{"formula": "AmGeF7", "sg": "P21", "xc": "r2SCAN", "b-axis electron effective mass [mₑ]": 40}
{"formula": "niobium(V) oxynitride", "sg": "P2_1/m", "xc": "r2SCAN", "b-axis electron effective mass [mₑ]": 0.49, "electron mass 15° off the [10−1] direction [mₑ]": 0.55, "electron mass 3° off the [101] direction [mₑ]": 1.3}
{"formula": "KSbIF3", "sg": "P-1", "xc": "r2SCAN", "electron effective mass along a direction 15° from [100] [mₑ]": 0.76, "conduction-band effective mass at 6° to the b direction [mₑ]": 1.3, "effective mass of electrons at an angle of 8° to the normal of the ab plane [mₑ]": 2.0}
{"formula": "silver orthotellurate", "sg": "R-3", "xc": "r2SCAN", "effective mass of conduction electrons within the a–b plane [mₑ]": 0.52, "electron effective mass m_e* along the c direction [mₑ]": 0.74}
{"formula": "Bi2MgSe4", "sg": "R-3m", "xc": "r²SCAN+rVV10", "effective mass of conduction electrons within the a–b plane [mₑ]": 0.15, "electron effective mass m_e* along the c direction [mₑ]": 0.90}
{"formula": "Sr(H2S)(SH)2", "sg": "Pmc2_1", "xc": "r²SCAN+rVV10", "b-axis electron effective mass [mₑ]": 0.58, "electron mass parallel to the a-axis [mₑ]": 1.1, "electron effective mass m_e* along the c direction [mₑ]": 1.8}
{"formula": "HgP2", "sg": "P6_3/mmc", "xc": "r²SCAN+rVV10", "effective mass of conduction electrons within the a–b plane [mₑ]": 0.21, "electron effective mass m_e* along the c direction [mₑ]": 0.27}
{"formula": "LaAcMgO4", "sg": "Cmcm", "xc": "r2SCAN", "electron mass parallel to the a-axis [mₑ]": 0.49, "electron effective mass m_e* along the c direction [mₑ]": 0.49, "b-axis electron effective mass [mₑ]": 0.76}
{"formula": "ZnInGaTe2Se2", "sg": "C2", "xc": "r²SCAN+rVV10", "electron mass parallel to the a-axis [mₑ]": 0.18, "b-axis electron effective mass [mₑ]": 0.24, "m_e* (⊥ ab) [mₑ]": 0.27}
{"formula": "barium bromide iodide", "sg": "Pnma", "xc": "r²SCAN+rVV10", "b-axis electron effective mass [mₑ]": 0.51, "electron mass parallel to the a-axis [mₑ]": 0.52, "electron effective mass m_e* along the c direction [mₑ]": 0.60}
{"formula": "MgPu2I6", "sg": "C2/m", "xc": "r²SCAN+rVV10", "b-axis electron effective mass [mₑ]": 4.8, "electron mass 26° off the [101] direction [mₑ]": 8.1}
{"formula": "Be2Ge2AsP3", "sg": "C2", "xc": "r2SCAN", "electron m* at 9° relative to the c axis [mₑ]": 0.31, "b-axis electron effective mass [mₑ]": 0.36, "electron effective mass at 9° from the normal to the bc plane [mₑ]": 0.92}
{"formula": "BaCo2(PO4)2", "sg": "P2_1/c", "xc": "r²SCAN+U", "electron effective mass m_e* along the c direction [mₑ]": 43}
{"formula": "MgTiSn(PO4)3", "sg": "R3c", "xc": "r²SCAN+U", "effective mass of conduction electrons within the a–b plane [mₑ]": 0.54, "electron effective mass m_e* along the c direction [mₑ]": 0.59}
{"formula": "Rb3Co(NO3)Cl4", "sg": "Pnma", "xc": "r²SCAN+U", "b-axis electron effective mass [mₑ]": 39}
{"formula": "Ba3NpO6", "sg": "C2/m", "xc": "r2SCAN", "electron m* at 10° relative to the c axis [mₑ]": 16, "b-axis electron effective mass [mₑ]": 28, "electron effective mass at 10° from the normal to the bc plane [mₑ]": 38}